r²SCAN predicts that RbNiUS4 (P21/m) has a magnetization M of 0.00 μB/atom. r²SCAN+U gives SrCrF6 (R-3) a magnetization M of 0.25 μB/atom. r²SCAN gives MnIr5 (Amm2) a magnetization M of 0.00 μB/atom. r²SCAN+U gives Tl2Cu3(SeO3)4 (P-1) a magnetization M of 0.00 μB/atom. r²SCAN predicts that HfTiMn (Amm2) has a magnetization M of 0.08 μB/atom. r²SCAN gives Ag3IrBr2F6 (C2/m) a magnetization M of 0.00 μB/atom. r²SCAN+U+rVV10 predicts that MnAl2Br2Cl6 (C2/m) has a magnetization M of 0.00 μB/atom. r²SCAN gives URe2 (Cmcm) a magnetization M of 0.55 μB/atom. r²SCAN gives Ba4AuSn (C2/c) a magnetization M of 0.04 μB/atom. r²SCAN gives PuPoO4 (I41/amd) a magnetization M of 0.00 μB/atom. r²SCAN+U predicts that Na2TiF5 (P21/c) has a magnetization M of 0.12 μB/atom. r²SCAN gives MgCdPdF6 (P-31c) a magnetization M of 0.00 μB/atom.